r²SCAN run on tetragonal MgHfPt₄Zn₂ (space group P4/mmm) finished: quadrupole coupling size (Hf) = 260 MHz, highest NQR line (Hf) = 55.8 MHz, field gradient Vzz (Pt) = -15.2 ×10²¹ V/m², field gradient's asymmetry (Pt) = 0.47
r²SCAN with HSE06 band edges run on orthorhombic BiB₃O₆, point defect Sn_Bi, Δμ at the growth limit of lowest defect ΔH_f finished: formation energy with Fermi level at valence band top (charge +1) = -0.70 eV
r²SCAN+rVV10 run on SiS₂(100) covered by InSb(111)A finished: work of separation = 0.14 J/m², shortest distance across = 3.28 Å, interface dipole = 0.25 eV
r²SCAN run on full-Heusler Mn₂VSi finished: spin wave stiffness = 1210 meV Å², exchange stiffness = 11 pJ/m
r²SCAN run on trigonal Ti₃Ir₂Zn (space group P3̄m1) finished: field gradient Vzz (Ir) = 8.02 ×10²¹ V/m², field gradient's asymmetry (Ir) = 0.00, quadrupole coupling size (Ir) = 158 MHz, highest NQR line (Ir) = 79.2 MHz
r²SCAN run on cubic Ba₁₂Ag₆Zn (space group Im3̄) finished: field gradient Vzz (Ba) = 2.83 ×10²¹ V/m², field gradient's asymmetry (Ba) = 0.93, quadrupole coupling size (Ba) = 16.2 MHz, highest NQR line (Ba) = 9.18 MHz, field gradient Vzz (Ag) = 8.42 ×10²¹ V/m², field gradient's asymmetry (Ag) = 0.42
r²SCAN run on tetragonal Co₂Pt (space group I4/mmm) finished: bulk modulus = 228 GPa
r²SCAN run on orthorhombic Ba₃Ag (space group Immm) finished: field gradient Vzz (Ag) = -8.95 ×10²¹ V/m², field gradient's asymmetry (Ag) = 0.24
HSE06 + spin-orbit coupling run on double perovskite Ba₂YBiO₆ (space group Fm3̄m), valence-band holes finished: Seebeck coefficient at 300 K (doping 1e+18 per cm³) = 753 μV/K, Seebeck coefficient at 300 K (doping 1e+19 per cm³) = 554 μV/K, Seebeck coefficient at 300 K (doping 1e+20 per cm³) = 358 μV/K, Seebeck coefficient at 300 K (doping 1e+21 per cm³) = 172 μV/K
r²SCAN + spin-orbit coupling run on NiCoSe2 (space group P-4m2) finished: orbital moments (spins along c, Ni) = 0.006 μB, orbital moments (spins along b, Ni) = 0.003 μB
r²SCAN + spin-orbit coupling run on hexagonal Ti₃Co₂Zn₃ (space group P6̄2m) finished: orbital moments (spins along c, Co) = 0.023 μB, orbital moments (spins along a, Co) = 0.027 μB
r²SCAN with HSE06 band edges run on Ca2ZrTiSi2O10 (space group P-1), Nb on Zr's site, in the growth that favours it most (remark: further charges may be stable) finished: formation energy with Fermi level in mid gap = -1.42 eV
r²SCAN run on tetragonal Ba₂IrPd₃Sb₄ (space group P4̄m2) finished: field gradient Vzz (Ir) = 2.24 ×10²¹ V/m², field gradient's asymmetry (Ir) = 0.00
r²SCAN + spin-orbit coupling run on trigonal BaCa₂Sb₂ (space group P3̄m1) (remark: The undoped crystal's own electrons and holes change the coefficient by 10 μV/K or more up to 10¹⁸ per cm³ at 900 K, and the second set's often at heavier doping and lower temperature too. Those values hang on the gap, and on giving electrons and holes the same relaxation time. r2SCAN usually makes a gap too narrow. HSE06 gives these bands a gap of 1.62 eV) finished: undoped Seebeck coefficient with scattering by density of states (600 K) = -716 μV/K
r²SCAN run on tetragonal Pd₄CuAu₄ (space group I4/mmm) finished: field gradient Vzz (Au) = -4.91 ×10²¹ V/m², field gradient's asymmetry (Au) = 0.10
r²SCAN with HSE06 band edges run on HoAl3(BO3)4 (space group R32), Mg on Ho's site, in the growth that favours it most (remark: further charges may be stable) finished: formation energy with Fermi level in mid gap = -0.64 eV